First-principles data

r2SCAN gives the Si_Ga defect near the interface of SiO$_2$ with the polar faces of GaN (3.3-Å depth in GaN relative to interface 1, (0001) (Ga-polar) GaN face adjoining SiO$_2$, bonded to 4 N atoms) (remark: one site in one model; shallow levels aren't counted) an energetically favoured charge state with E$_F$ at the top of the GaN valence band of 1 e and an equilibrium charge state with E$_F$ at the conduction band edge of GaN of 0.00 e.
r2SCAN gives interstitial hydrogen close to the interface between pseudomorphic Al$_{0.5}$Ga$_{0.5}$N and GaN(0001) (d = 6.3 Å from interface 1 into Al$_{0.5}$Ga$_{0.5}$N, the Ga face (0001) of GaN against Al$_{0.5}$Ga$_{0.5}$N, Ga_1N_1 bonding for q = +1, Al_1Ga_2 bonding for q = -1) (remark: one site in one model; shallow levels aren't counted; its depth differs with its charge) an energetically favoured charge state with E$_F$ at the top of the GaN valence band of 1 e and an equilibrium charge state with E$_F$ at the conduction band edge of GaN of -1 e.
HISS predicts that an N dangling bond (backed by two Si) with added F near the interface of Si$_3$N$_4$ on the polar faces of GaN (1.8 Å from the N-face GaN (000$\bar{1}$) interface (interface 2) into the amorphous Si$_3$N$_4$) (remark: one site in one model; shallow levels aren't counted; a lower structure may be missing; the passivant doesn't stay bonded at the defect; the defect moves or rebonds away from this site; the carrier is trapped on other atoms nearby) has an energetically favoured charge state with E$_F$ at the top of the GaN valence band of 1 e and an equilibrium charge state with E$_F$ at the conduction band edge of GaN of -2 e.
HISS gives interstitial O near the interface of HfO2 on GaN(0001) (4.4 Å into the amorphous HfO2 from interface 2, the N face, (000-1), of GaN against HfO2, bonded to 3 Hf + 1 O at charge 0, bonded to 4 Hf at charge -2) (remark: one site in one model; shallow levels aren't counted; includes a wider rearrangement of the stack) an energetically favoured charge state with E$_F$ at the top of the GaN valence band of 0.00 e and an equilibrium charge state with E$_F$ at the conduction band edge of GaN of -2 e.
TASK gives interstitial H near the interface of Al2SiO5 on GaN(0001) (2.8 Å into the amorphous Al2SiO5 from interface 2, the N face, (000-1), of GaN against Al2SiO5, bonded to 1 O at charge +1, bonded to 1 Al at charge -1) (remark: one site in one model; shallow levels aren't counted; its depth differs with its charge) an energetically favoured charge state with E$_F$ at the top of the GaN valence band of 1 e and an equilibrium charge state with E$_F$ at the conduction band edge of GaN of -1 e.
r2SCAN predicts that F on N's site with added H near the interface of Al2O3 on GaN(0001) (at a depth of 0.4 Å in GaN, measured from interface 1 between its Ga face (0001) and Al$_2$O$_3$) (remark: one site in one model; shallow levels aren't counted) has an energetically favoured charge state with E$_F$ at the top of the GaN valence band of 3 e and an equilibrium charge state with E$_F$ at the conduction band edge of GaN of 1 e.